Simulation summary

crystal	space group	system	method	remark	²⁷Al isotropic hyperfine coupling constant [MHz]	axial part b of the aluminum-27 hyperfine interaction (A∥ = A_iso + 2b) [MHz]
w-AlN	-	aluminum-site manganese, charge -1, spin 5/2, about C3v symmetry, nucleus: Al with 4 N at 1.89 Å, 4.99 Å from the atom with the most spin	DD-PBE0 on HSE06 geometries	the isotropic part lacks core polarization	1.33	0.25
α-Al2O3	R-3c	Hg on Al's site, charge 0, spin 1/2, about C1 symmetry, nucleus: Al with 6 O at 1.84 to 1.97 Å, 1.89 Å from the atom with the most spin	DD-PBE0 on HSE06 geometries	the isotropic part lacks core polarization	-7.54	0.36